Calculated properties

| Formula | Space group | System | Functional | Remark | Mean electron effective mass [electron masses] | measured |
|---|---|---|---|---|---|---|
| tetragonal B4SbAs2P | P-42m | - | revPBE | doubtful | 0.31 | - |
| monoclinic Al2GaScN4 | Pm | +3% biaxial strain in the (010) plane | PBEsol | - | 0.30 | - |
| trigonal ZnMgO2 | P3m1 | -3% biaxial strain in the (0001) plane | mBJ | - | 0.44 | - |
| cubic double perovskite BiBa2SbO6 | - | +1.2% biaxial strain in the (001) plane | GLLB-SC | - | 0.36 | - |
| KSrCO3F | P-6m2 | +2% biaxial strain in the (0001) plane | PBEsol | - | 0.59 | - |
| B-Ta2O5 | - | at 4 GPa | r2SCAN | - | 1.64 | - |
| rhombohedral Al3GaO6 | R3 | +1.5% biaxial strain in the (11-20) plane | PBE+D3(BJ) | - | 0.37 | - |
| 27R-SiC | - | -2.4% uniaxial strain along [1-100], other dimensions held | PBEsol | - | 0.39 | unstrained SiC (α, wurtzite, P63mc): electron mass = 0.6 m_e |
| InYTe2Cl2 | - | isolated sheet, +4.8% biaxial strain in its plane | PBEsol | - | 0.57 | - |
| corundum-type In2O3 | - | - | PBEsol | - | 0.13 | In2O3 (Ia-3): electron mass = 0.3 m_e (crystalline) |
| InY2AlN4 | P3m1 | +1% biaxial strain in the (0001) plane, other dimensions held | LDA | - | 0.17 | - |
| tetragonal NbAlO4 | P-4m2 | - | AM05 | doubtful | 0.70 | - |
| monoclinic SnGe3Si2N8 | Pm | +0.75% uniaxial strain along [100] | PBE | - | 0.29 | - |
| monoclinic Al4GaInN6 | Cm | - | LAK | - | 0.29 | - |
| orthorhombic Sn2MgO5 | Cmcm | +2% uniaxial strain along [010] | PBE | - | 0.26 | - |
| tetragonal Hf2PbBaO6 | P4/mmm | - | PBEsol | - | 0.65 | - |
| NaCuCl2 | R-3m | - | PBEsol | - | 0.33 | - |
| orthorhombic SnTiPb2O6 | Pmm2 | - | r2SCAN | - | 0.62 | - |
| Ge3Si3N8 | P-6 | -2% biaxial strain in the (0001) plane | PBEsol | - | 0.39 | - |
| Ga3AlP4 | Amm2 | at 4.5 GPa | LDA | doubtful | 0.41 | - |
| orthorhombic InScYN3 | Imm2 | +5.4% shear strain between [001] and [100] | LDA | - | 0.39 | - |
| cubic Ti2CaBaO6 | Fm-3m | -1.5% biaxial strain in the (111) plane | vdW-DF-cx | doubtful: the result may have an error that comes from the set-up or the analysis | 0.55 | - |
| rhombohedral GeBi2S2Te2 | R3m | - | rVV10 | - | 0.17 | - |
| Mo2W2Se3STe4 | - | isolated sheet, +1.5% biaxial strain in its plane | PBE | - | 0.46 | - |
| Mo4SSeTe6 | Pm | - | r2SCAN | - | 0.57 | - |
| CdHgBr4 | C2/m | - | GLLB-SC | - | 0.36 | - |
| orthorhombic Ag2O3 | Fdd2 | -1.5% uniaxial strain along [001], other dimensions held | PBEsol | - | 0.90 | - |
| monoclinic Pb8S3Se3Te2 | Pm | - | rev-vdW-DF2 | - | 0.37 | - |
| orthorhombic Zr2CaSrO6 | Imm2 | - | LDA+U | - | 0.70 | - |
| Al2SbAs | Pmn21 | - | PBE | - | 0.41 | - |
| tetragonal W2LaNaSe8 | I-4 | - | PBEsol | - | 0.96 | - |
| PbMgSeTe | R3m | - | PBEsol | - | 0.22 | - |